| crystal | symmetry | case | method | remark | result |
|---|---|---|---|---|---|
| AlSb | F-43m | under [100] uniaxial tensile stress | r2SCAN meta-GGA | - | true stress at 30% elongation 16.8 GPa; true stress at 32.5% elongation 16.9 GPa; true stress at 33.8% elongation 16.7 GPa; true stress at 35% elongation 16.0 GPa |
| silanol-terminated SiO2(101) in the α-cristobalite structure, α_OH = 4.9 OH/nm² (single silanols only) | - | reaction O-La(C5H5)2* + O3 → O-La(C5H5)(C5H5O3)* (oxidant's insertion; following O-H* + LaCp3 → O-La(C5H5)2* + CpH; the grafted La is bonded to two O and two OH of the surface), cell cross-section 1.63 nm² parallel to the surface | rev-vdW-DF2//r²SCAN+rVV10 | not checked against measurements; its electronic state is in doubt | adsorption energy before reaction (negative if bound) -0.49 eV |
| PtSSe (Se-Pt-S from the bottom) on ZrS2 bilayer in AbC AbC stacking | - | anion positions in capital letters, lowest plane first, strained to remove the lattice mismatch | HSE06 on r²SCAN+rVV10 geometries | not checked against measurements | calculated VBM–CBM gap 1.0 eV |
| the gas-phase insertion SnCl4 + SiHCl → Sn(SiHCl2)Cl3 | - | - | ωB97X-D3(BJ) | - | q_Hirshfeld(Sn) in the product 0.43 e; q_Hirshfeld(Si) in the product 0.28 e |
| amorphous In2O3 | - | In atom (bonded to 6 O at 2.07 to 2.27 Å), melt-quench model no. 7, without defects | HSE06 on r²SCAN geometries | such values missed their lab check, which had only other elements; a learned potential made the glass | nuclear quadrupole interaction constant C_Q(¹¹⁵In) 99 MHz |
| RhSi | Pnma | diffusion of interstitial C, CH4/H2 atmosphere with 1 bar of each gas, along the fastest direction [100], extrapolated from the dilute regime assuming no compound forms | r²SCAN+rVV10 + harmonic transition-state theory on rescaled r²SCAN geometries and vibrations | not checked against measurements | log10 permeability in atoms/(m·s) at 100 °C -43.9; log10 permeability in atoms/(m·s) at 400 °C -11.9; log10 permeability in atoms/(m·s) at 800 °C 3.1 |
| reaction Ti(N(CH3)2)3Cp(g) + 2 SiH3CH3(g) → TiSi2(s) + 3 CH3NCH2(g) + 7/3 CH3CCH(g) + 16/3 H2(g) | - | - | rev-vdW-DF2 | this method missed its lab check, putting depositions too far uphill | reaction energy (electronic) 8.67 eV; Δ_rG at 200 °C, p_i = 1 bar for every gas 2.64 eV; Δ_rG at 300 °C, p_i = 1 bar for every gas 1.58 eV; Δ_rG at 400 °C, p_i = 1 bar for every gas 0.51 eV |
| amorphous In-Ga oxide (In:Ga = 1:1) | - | Ga atom (bonded to 5 O; 2.35 Å from the defect) at interstitial H (charge -1; as a hydroxyl; nearest metals Ga at 2.3 Å, Ga at 2.5 Å, In at 2.6 Å, Ga at 2.6 Å and In at 2.9 Å) | LAK on r²SCAN geometries | such values missed their lab check; a learned potential made the glass; metals trap two of the electrons, and in HSE06 such forms are almost never as stable as charge +1; includes a lasting rearrangement of the glass | ⁷¹Ga quadrupole coupling C_Q (eQV_zz/h) 9.6 MHz |
| reaction cyclo[C(CH2)CHCHCHCH]* → cyclo[C(CH2)CCHCHCH]* + H* on Al-terminated D023-ZrAl3(110) | - | - | optB88-vdW//rev-vdW-DF2 | the same calculation in rev-vdW-DF2 missed its lab check | forward barrier E_a,fwd, referenced to the adsorbed reactant 1.35 eV; transition-state energy referenced to the vapor-phase reactant -0.61 eV |
| Ru(C6H6)(chd) adsorbed on Al-terminated RuAl(100) precovered with 16.1 H per nm² | - | 1.61 nm² cell, chd: 1,3-cyclohexadiene | optB88-vdW//rev-vdW-DF2 | the same calculation in rev-vdW-DF2 missed its lab check on clean surfaces | surface binding energy of the adsorbate, E_b (negative if bound) -1.71 eV |
| second intermediate in the aqueous cleavage of the Si-O bond of Si(OH)3-OH by H3PO4 | - | no further explicit waters, etchant at 1 mol/L, associative path; at this point: adduct | ωB97M-V/SMD//B3LYP-D4 | - | Wiberg bond index (WBI) for the Si-O bond to the departing group 0.31; intrinsic atomic orbital partial charge on the central silicon atom 1.91 e; leaving-oxygen IAO charge -0.68 e |
| aqueous Si-O scission with HF as the etching species (Si(OH)3-OSi(OH)3 cluster for SiO2) | - | microsolvated with 1 extra H2O, 1 mol·L⁻¹ etchant, associative (via adduct) | r²SCAN-D4/SMD//B3LYP-D4 | this method missed its lab check | Gibbs energy of activation at 25 °C taken as the largest increase from the reactants or any preceding minimum 57.6 kJ/mol; log10 of the Eyring rate constant per bond (s⁻¹) at 25 °C and 1 M etchant 2.7 |
| fragmentation of surface-bound SiH3SiH2 into SiH3 and SiH2 adsorbates on Si-terminated Mo3Si(110) after preadsorption of 5.9 × 10¹⁴ O atoms/cm² | - | 1.35 nm² of surface per periodic cell | optB88-vdW//rev-vdW-DF2 | the same calculation in rev-vdW-DF2 missed its lab check on clean surfaces' barriers; the layer rearranges into a higher form than its reference, and a lower one may exist; an adsorbate has partly split | forward barrier E_a,fwd, referenced to the adsorbed reactant 0.39 eV |
| non-polar orthorhombic (Pbcn) Hf0.5Zr0.5O2 with Sn on 6.25% of the cation sites | - | clamped to the polar phase's (001) plane at -2% biaxial strain, in its own lowest orientation, one quasi-random Hf15Zr15Sn2O64 cell | r2SCAN meta-GGA | not checked against measurements | minimum pseudocubic lattice parameter 4.946 angstrom; intermediate pseudocubic lattice parameter 5.170 angstrom; largest pseudocubic lattice parameter 5.741 angstrom |
| third transition state in the aqueous cleavage of the Si-O bond of Si(NH2)(OH)2-OSiH3 (a cluster model of silicon oxynitride) by H3PO4 with H3O⁺ | - | 3 further explicit waters, etchant at 1 mol/L, its parts already together, associative path; at this point: H transfer | ωB97M-V/SMD//B3LYP-D4 | - | Wiberg bond index (WBI) for the Si-O bond to the departing group 0.61; intrinsic atomic orbital partial charge on the central silicon atom 1.82 e; leaving-oxygen IAO charge -1.04 e |
| rock-salt MgO | - | Sc at the Mg position adjacent to N at the O position (Sc_Mg–N_O), ground-state structure at each charge state q | r2SCAN meta-GGA | not checked against measurements | (+1/0) charge transition level above the VBM 0.81 eV; pressure dependence of the (+1/0) level above E_V, d(E_T − E_V)/dP -4 meV/GPa; linear pressure coefficient of E_CBM − ε(+1/0) 66 meV/GPa |
| wurtzite GaN | - | Fe at the Ga position adjacent to Ca at the Ga position (Fe_Ga–Ca_Ga), charge 0, spin 2, about Cs symmetry, nucleus: Ga with 4 N at 1.93 to 1.98 Å, 3.13 Å from the atom with the most spin, mean of 2 alike | DD-PBE0 on HSE06 geometries | - | ⁶⁹Ga quadrupolar coupling constant C_Q 13.5 MHz; ∫(ρ↑ − ρ↓) dV over the atom's Voronoi cell 0.006 electrons |
| ordered GeSe0.25S0.75 | P-1 | Mg interstitial (Mg_i), atomically ordered alloy, each species in equilibrium with its pure elemental phase | rev-vdW-DF2 with HSE06 band edges | a lower state may be missing; the guest may have taken a host atom's site; not checked against measurements | formation energy with the Fermi level at midgap 0.08 eV; q minimizing the formation energy E_f(q) at E_F = E_g/2 above the VBM 0.00 e |
| gas-phase abstraction Ti(CH3CH(CH3)O)4 + CH3 → Ti(CH3CH(CH3)O)3(CH3C(CH3)O) + CH4 | - | - | PBE0-D3(BJ)//ωB97X-D3(BJ) | the same calculation in ωB97M-V missed its lab check on transition metals' reaction enthalpies | enthalpy change of the reaction at 298 K -68.1 kJ/mol |
| the aqueous cleavage of the Si-N bond of Si(NH2)3-NH2 (a cluster model of silicon nitride) by HF | - | 4 further explicit waters, etchant at 1 mol/L, an alternative to the lowest path found, associative path | ωB97M-V/SMD//B3LYP-D4 | this method missed its lab check; ωB97M-V's Si-N barriers are far below those from measured etch rates | Gibbs energy of activation at 25 °C taken as the largest increase from the reactants or any preceding minimum 23.5 kJ/mol |
| amorphous In-Zn oxide (In:Zn = 2:1) | - | O atom (neighbours In at 2.07 Å (which has 5 O), In at 2.10 Å (5 O), In at 2.13 Å (5 O); 2.63 Å from the defect) at an O vacancy (charge 0; the missing O was bonded to 3 In and 1 Zn; nearest metals In at 1.6 Å, In at 2.1 Å, In at 2.4 Å, Zn at 2.7 Å and In at 3.7 Å), 1 eV broadening, energy scale calibrated to ZnO's measured peak | LAK with a full core hole on r²SCAN geometries | such values missed their lab check; a learned potential made the glass; it may ionize in a larger cell | photon energy at which the O K-edge absorption cross section first reaches 0.25 Mb 531.27 eV; center of mass of the O K-edge XAS spectrum between 528 and 548 eV 538.26 eV; X-ray absorption peak energy E_p (O K edge, 1st of 3 peaks) 532.8 eV; energy of the 2nd of 3 maxima in the oxygen K-edge X-ray absorption spectrum 536.9 eV; oxygen K-edge NEXAFS peak position (3rd peak out of 3) 546.9 eV |
| a-In–Ga–Zn–O with cation ratio In:Ga:Zn = 2:1:2 | - | In atom (neighbours O at 2.09, 2.18, 2.20, 2.22 and 2.33 Å; H at 1.81 Å; nearest metal Zn at 2.89 Å; 1.81 Å from the defect) at an O vacancy holding one H (charge +1; as H on metal; the missing O was bonded to 2 In and 1 Ga; nearest metals In at 2.0 Å, Ga at 2.0 Å, In at 2.1 Å, Ga at 3.2 Å and Zn at 3.6 Å) | r²SCAN ΔSCF | not checked against measurements; a learned potential made the glass; includes a lasting rearrangement of the glass; without the cell's charged background, about 0.2 eV higher per unit of positive charge | In 3d BE shift vs. mean In BE of the defect-free film -0.12 eV |
| fluorinated α-Al2O3 (0001) surface with an F coverage of 15.3 nm⁻² | - | ligand transfer F* + SiCl4 → Cl* + SiFCl3, which hands Cl to a top Al atom (originally bonded to 3 O and 3 F; already with 2 Cl in place of as many F), simulation cell with a 1.37 nm² cross-section parallel to the surface | r²SCAN+rVV10 | - | zero-point energy correction to the activation barrier, relative to the adsorbed state -0.03 eV; ΔZPE of the transition state relative to the separated reactants -0.02 eV; ZPE correction to the adsorption energy before reaction 0.01 eV |
| subsurface interstitial O under the Rh(100) surface | - | 1.7 O atoms/nm², most stable site up to 2.15 Å deep | BEEF-vdW on rescaled rev-vdW-DF2 geometries | the same calculation in rev-vdW-DF2 missed its lab check on pure metals | energy of absorption of oxygen with respect to gaseous H2O minus H2 (negative when exothermic) 2.65 eV; energy relative to adsorbed O 2.20 eV |